1. MoRhPt (space group I4mm), (110) surface, 3.9 Å film: PBEsol density of states N(E) averaged over approximately EF ± 0.2 eV 1.161 states/eV per atom
2. rhodium zinc antimonide (RhZnSb) (space group F-43m), (110) face, 17.1 Å film: r²SCAN density of states N(E) averaged over approximately EF ± 0.2 eV 0.529 states/eV per atom
3. Au5Cu4Ge (space group P4/mmm), (110) surface, 8.8 Å film: HSE06 (remark: doubtful) density of states N(E) averaged over approximately EF ± 0.2 eV 0.284 states/eV per atom
4. Mg3Zr2 intermetallic (space group R-3m), (10-11) face, 11.0 Å film: r2SCAN+SOC density of states N(E) averaged over approximately EF ± 0.2 eV 0.802 states/eV per atom
5. Mg2Hf2Pt3 intermetallic (space group R-3m): rev-vdW-DF2 density of states N(E) averaged over approximately EF ± 0.2 eV 0.433 states/eV per atom
6. Ta3W3Mo2 intermetallic (space group Immm), (100) face, 8.0 Å film: r²SCAN density of states N(E) averaged over approximately EF ± 0.2 eV 0.947 states/eV per atom
7. barium scandium silicide (BaScSi) (space group P4/nmm), (100) face, 9.5 Å film: LDA density of states N(E) averaged over approximately EF ± 0.2 eV 1.202 states/eV per atom
8. NbZrCAs (space group P-3m1), (11-20) face, 5.0 Å film: HSE12s density of states N(E) averaged over approximately EF ± 0.2 eV 0.452 states/eV per atom
9. V3Mo2 intermetallic (space group R-3m), (11-20) face, 6.3 Å film: MS-B86bl density of states N(E) averaged over approximately EF ± 0.2 eV 1.293 states/eV per atom
10. EuOF (space group R-3m): PBEsol+SOC density of states N(E) averaged over approximately EF ± 0.2 eV 1.652 states/eV per atom, highest spin magnetic moment among all atomic sites 5.971 μB, maximum absolute local orbital moment 0.953 μB
11. RhNi3 intermetallic (space group P63/mmc), (0001) face, 8.2 Å film: PBEsol density of states N(E) averaged over approximately EF ± 0.2 eV 1.573 states/eV per atom, spin polarization near the Fermi level -60.83 %, highest spin magnetic moment among all atomic sites 0.903 μB
12. Pt4AgZn5 intermetallic (space group P4/mmm), (110) face, 8.0 Å film: r2SCAN+SOC density of states N(E) averaged over approximately EF ± 0.2 eV 0.380 states/eV per atom
13. La6CN2 (space group P-1), (110) face, 6.2 Å film: PBEsol density of states N(E) averaged over approximately EF ± 0.2 eV 1.008 states/eV per atom
14. AuCu2 intermetallic (space group I4/mmm), (110) face, 10.8 Å film: r²SCAN density of states N(E) averaged over approximately EF ± 0.2 eV 0.316 states/eV per atom
15. Au7Zn2Ga2 intermetallic (space group Imm2), (010) face, 12.4 Å film: PBEsol (remark: doubtful) density of states N(E) averaged over approximately EF ± 0.2 eV 0.275 states/eV per atom
16. TiAg4 intermetallic (space group I4/m), (100) face, 9.6 Å film: vdW-DF-cx density of states N(E) averaged over approximately EF ± 0.2 eV 0.792 states/eV per atom
17. BaY2Ag3, (110) film, about 8 Å thick (on the ordered crystal's own axes), with Eu for the outermost Ba: r²SCAN density of states N(E) averaged over approximately EF ± 0.2 eV 0.892 states/eV per atom, spin polarization near the Fermi level 8.62 %, highest spin magnetic moment among all atomic sites 7.115 μB
18. BaPtGa2 intermetallic (space group R-3m), (11-20) face, 8.6 Å film: HISS+SOC density of states N(E) averaged over approximately EF ± 0.2 eV 0.645 states/eV per atom
19. Ti3Te (space group Pm-3m), (111) surface, 7.1 Å film: PBEsol density of states N(E) averaged over approximately EF ± 0.2 eV 1.433 states/eV per atom
20. WPt3Ni (space group C2/c), (110) surface, 8.4 Å film: r²SCAN density of states N(E) averaged over approximately EF ± 0.2 eV 0.932 states/eV per atom
21. Mg3La4Y intermetallic (space group P4/mmm), (110) face, 10.9 Å film: PBEsol density of states N(E) averaged over approximately EF ± 0.2 eV 1.388 states/eV per atom
22. Sc2AgGa (space group P4/mmm), (110) surface, 4.7 Å film: PBEsol density of states N(E) averaged over approximately EF ± 0.2 eV 1.299 states/eV per atom
23. yttrium aluminum silicide (Y2Al3Si2) (space group C2/m), (100) face, 5.0 Å film: PBEsol (remark: doubtful) density of states N(E) averaged over approximately EF ± 0.2 eV 0.425 states/eV per atom
24. Sc2ZrZn intermetallic, film, in (110) orientation,, about 9 Å thick (on the ordered crystal's own axes): mTASK density of states N(E) averaged over approximately EF ± 0.2 eV 0.424 states/eV per atom